crystal	symmetry	case	method	result
SnAgCuY<sub>2</sub>	Amm2, orthorhombic	pressure: 2 GPa	r²SCAN	density of states within about 0.2 eV of the Fermi level 0.670 states/eV per atom
tungsten dioxide	Fm-3m, cubic	biaxially strained by +0.5% in the (001) plane	MS2	density of states within about 0.2 eV of the Fermi level 1.470 states/eV per atom; mean Fermi velocity 1.962 10⁵ m/s
InZr<sub>2</sub>N	R3m, rhombohedral	-	LAK	density of states within about 0.2 eV of the Fermi level 0.416 states/eV per atom; mean Fermi velocity 4.399 10⁵ m/s
AlAuHf	P6<sub>3</sub>/mmc, hexagonal	-	WC	density of states within about 0.2 eV of the Fermi level 0.735 states/eV per atom